Computed values

crystal & symmetry & system & functional & remark & result \\
\hline
alpha-quartz SiO2 & P3221 & Pd on Si's site, in its lowest form at each charge & DFT-HSE06 & the spin is unsure; the supercell may bias an open shell's anisotropy; not checked against measurements & CTL (+1/0) referenced to the valence band edge, cell volume changed hydrostatically by -1.5% 0.861 eV; CTL (+1/0) referenced to the valence band edge, cell volume changed hydrostatically by +1.5% 0.808 eV; thermodynamic transition level ε(+1/0) relative to the valence band maximum under -2% biaxial strain in the (001) plane 0.909 eV; thermodynamic transition level ε(+1/0) relative to the valence band maximum under +2% biaxial strain in the (001) plane 0.746 eV; ε(+1/0) − E_VBM for the lowest-energy orientation under [100] uniaxial stress at -1% strain 0.848 eV; ε(+1/0) − E_VBM for the lowest-energy orientation under [100] uniaxial stress at +1% strain 0.796 eV \\
β-Si3N4 & - & Si-site Pd (PdSi), minimum-energy configuration at every charge state & DFT-HSE06 & the spin is unsure; the supercell may bias an open shell's anisotropy; not checked against measurements & CTL (-1/-2) referenced to the valence band edge, cell volume changed hydrostatically by -1.5% 2.720 eV; CTL (-1/-2) referenced to the valence band edge, cell volume changed hydrostatically by +1.5% 2.632 eV; thermodynamic transition level ε(-1/-2) relative to the valence band maximum under -2% biaxial strain in the (001) plane 2.633 eV; thermodynamic transition level ε(-1/-2) relative to the valence band maximum under +2% biaxial strain in the (001) plane 2.696 eV; ε(-1/-2) − E_VBM for the lowest-energy orientation under [100] uniaxial stress at -1% strain 2.652 eV; ε(-1/-2) − E_VBM for the lowest-energy orientation under [100] uniaxial stress at +1% strain 2.684 eV \\